Calculated properties

Crystal  Space group  System  Method  Remark  Result
CaIrO3-type MgSiO$_3$  -  -1% [010] uniaxial strain  PET-OMat-S (machine-learned potential)  -  energy relative to the unstrained cell 0.957 meV/atom; uniaxial stress, positive in tension -3.689 GPa
NiZr$_3$O  #63  (001) in-plane biaxial strain of +2%, no out-of-plane cell relaxation  MACE-MPA-0 (machine-learned potential)  -  energy relative to the unstrained cell 11.56 meV/atom; mean in-plane stress, positive in tension 5.405 GPa
PbIn$_2$Br$_2$I$_2$  #12  (100) in-plane biaxial strain of +2.4%, no out-of-plane cell relaxation  CHGNet 0.3.0 (machine-learned potential)  -  energy relative to the unstrained cell 2.951 meV/atom; mean in-plane stress, positive in tension 0.486 GPa
Cu$_2$Hf  #191  (0001) in-plane biaxial strain of +2.25%  r2SCAN+SOC  doubtful  energy relative to the unstrained cell 11.81 meV/atom
FePd  I41/amd  +0.5% biaxial strain in the (001) plane  PET-OMat-S (machine-learned potential)  -  energy relative to the unstrained cell 0.381 meV/atom; mean in-plane stress, positive in tension 0.863 GPa
TaLi$_3$O$_4$  #12  (001) in-plane biaxial strain of -1%  DFT-r2SCAN  -  energy relative to the unstrained cell 1.369 meV/atom; mean in-plane stress, positive in tension -2.418 GPa
Hf$_2$Ge  #140  -0.5% [110] uniaxial strain  PET-MAD-S 1.6 (machine-learned potential)  -  energy relative to the unstrained cell 0.345 meV/atom; uniaxial stress, positive in tension -1.088 GPa
PtBiTe  Pmn21  +2.4% uniaxial strain along [001]  PET-OMAD-S (machine-learned potential)  -  energy relative to the unstrained cell 3.166 meV/atom; uniaxial stress, positive in tension 1.673 GPa
Li$_2$GeSe$_3$  #44  (001) in-plane biaxial strain of -1%  PET-MAD-S 1.6+D3(BJ) (machine-learned potential)  -  energy relative to the unstrained cell 0.682 meV/atom; mean in-plane stress, positive in tension -0.463 GPa
Sn$_2$CdMgP$_2$As$_2$  #1  +3% [100] uniaxial strain  DFT-PBEsol  -  energy relative to the unstrained cell 3.380 meV/atom; uniaxial stress, positive in tension 1.429 GPa
V3Al  Pm-3n  +0.75% uniaxial strain along [110]  MACE-MPA-0 (machine-learned potential)  -  energy relative to the unstrained cell 0.049 meV/atom; uniaxial stress, positive in tension 0.442 GPa
SnGeSTe  #160  (0001) in-plane biaxial strain of +1.6%  DFT-r2SCAN  -  energy relative to the unstrained cell 3.382 meV/atom; mean in-plane stress, positive in tension 1.261 GPa